## ion-pair production in the gas phase (e + Si(GeH3)F3 → Si(GeH3)F2⁺ + F⁻ + e)
r2SCAN-D4//ωB97X-D3(BJ) results
remark: not checked against measurements
thermochemical onset at 0 K: 10.97 eV

## amorphous SiO2 with 4.1 OH per nm², reaction [C4H7O2]* + MoCl5 → Cl* + [C4H7O2]MoCl4 at a full inhibitor layer of butanoic acid (bound by nPrCOOH + OH* → C4H7O2* + H2O; 3.4 per nm²), less one molecule per cell,, 1.45 nm² cell
HSE06-D3(BJ)//r2SCAN+rVV10 results
remark: not checked against measurements; one patch of a glass that a learned potential made; the slab has a lower form
ETS relative to the separated reactants: 0.79 eV
ΔE‡ (from the adsorbed state): 1.98 eV
reaction energy from the separated reactants to the adsorbed products: -0.79 eV
overall reaction energy, separated reactants to separated products: 0.24 eV

## monoclinic HfO2 (P21/c, #14), hydrogen-nitrogen pair (H_i–N_O), charge 0, at a 3-fold site of O, C1 symmetry, local vibrational mode: the highest of 2, mainly a stretch of N-H
r²SCAN results
vibrational frequency in the harmonic approximation: 3385 1/cm
harmonic wavenumber with deuterium substituted for the hydrogen atom of the defect: 2467 1/cm
ν̃_harm (¹⁴N → ¹⁵N at the defect's N): 3378 1/cm

## non-crystalline AlN, one He atom, static, min.-energy site, 1 cell, d(center–nearest atom) = 2.29 Å in pristine glass, min. contact d(He···Al) = 2.34 Å
r2SCAN+rVV10 results
remark: a learned potential made the glass
highest harmonic frequency of the guest (host atoms fixed): 530 1/cm
harmonic wavenumber ν̃ of the 2nd highest guest mode in a rigid glass matrix: 290 1/cm
3rd highest harmonic eigenfrequency of the guest with the glass immobilised: 270 1/cm

## Te(OH)⁻ formation through loss of neutral OH in DEA to gaseous Te(OH)2
ωB97M-V//ωB97X-D3(BJ) results
remark: not checked against measurements
thermochemical onset at 0 K: 1.04 eV

## amorphous InGaZnO4, O atom (neighbours Ga at 1.88 Å (which has 4 O), Zn at 1.99 Å (4 O), Zn at 2.11 Å (4 O), In at 2.26 Å (5 O); 1.75 Å from the defect) at an O vacancy (charge +2; the missing O was bonded to 1 In and 2 Zn; nearest metals In at 2.2 Å, Zn at 2.4 Å, Zn at 2.5 Å, Ga at 2.7 Å and Ga at 2.8 Å), 1 eV broadening, energy scale calibrated to ZnO's measured peak
r2SCAN with a full core hole results
remark: such values missed their lab check; a learned potential made the glass
E_onset (O K-edge, σ = 0.25 Mb): 532.22 eV
center of mass of the O K-edge XAS spectrum between 528 and 548 eV: 538.56 eV
energy position of peak 1 of 2 in the O K-edge X-ray absorption near-edge structure: 534.2 eV
O K-edge photoabsorption peak location (no. 2 of 2): 544.3 eV

## a 4-atom Mo cluster on hydroxylated α-Al2O3(0001), with 15.3 bridging OH per nm², lowest form found, unreacted with the surface
HSE06+D3(BJ)//r2SCAN+rVV10 results
remark: the same calculation in r2SCAN+rVV10 missed its lab check
Eb = (E_slab + n E_atom − E_cluster/slab)/n: 2.37 eV
E_frag (2 + 2 atoms, fragments adsorbed): 1.47 eV

## rupture of the Si–N linkage of SiF3–NHSiH3 (a molecular model of silicon nitride) on reaction with the F⁻ ion in water, 1 further explicit water, etchant at 1 mol/L, associative path
ωB97M-V/C-PCM//B3LYP-D4 results
remark: this method missed its lab check; another path, with a much lower barrier, may be taken instead; with so few waters the separated reactants lie too high, so the etchant seems too reactive; ωB97M-V's Si-N barriers are far below those from measured etch rates
activation free energy at 25 °C (largest rise from the reactants or any earlier minimum): 67.8 kJ mol⁻¹
log10 of the pseudo-first-order Eyring rate constant per bond in s⁻¹ at 25 °C and 1 mol/L etchant: 0.9

## Pca2₁ ZrO2 with In on 6.25% and Ta on 6.25% of the cation sites, fully relaxed Zr28In2Ta2O64 supercell, one special quasi-random structure
r²SCAN results
mean static k value at fixed strain: 25.9
static relative permittivity εr along the long axis a at constant strain: 21.8
static dielectric tensor component ε22 at constant strain: 28.2
static dielectric constant along the polar c axis at fixed strain: 27.7

## the reaction HCN* → CN* + H* on N/Ti-terminated TiN(100)
rev-vdW-DF2 results
remark: this method missed its lab check
forward activation barrier from the adsorbed reactant: 0.79 eV
ETS − E(gas-phase reactant): 0.14 eV

## gas-phase reaction B(OiPr)3 → B(OH)(OiPr)2 + propene
ωB97M-V//PBE0-D3(BJ) results
remark: not checked against measurements
ΔH^‡(298 K), single step: 259.8 kJ mol⁻¹
one-step activation free energy at 298 K and 1 bar: 256 kJ mol⁻¹
one-step activation free energy at 500 K and 1 bar: 253 kJ mol⁻¹
one-step activation free energy at 700 K and 1 bar: 250 kJ mol⁻¹

## Ni4YSi (Cmmm, #65), with lattice parameters ordered a < b
r²SCAN results
remark: not checked against measurements
ρ₀λ product along a (constant mean free path approximation): 14.9 ×10⁻¹⁶ Ω m²
b-axis ρ₀λ figure of merit in the constant-mean-free-path approximation: 9.54 ×10⁻¹⁶ Ω m²
ρ₀λ product along c (constant mean free path approximation): 10.4 ×10⁻¹⁶ Ω m²
product of bulk resistivity and electron mean free path, averaged over current directions, with constant mean free path: 11.2 ×10⁻¹⁶ Ω m²